ωB97M-V/SMD//B3LYP-D4 with no outer waters run on [CeF₇]3- in aqueous media, capped octahedral, singlet finished: lowest Ce–F Wiberg bond index = 0.63, highest Wiberg bond index (WBI) between Ce and F = 0.68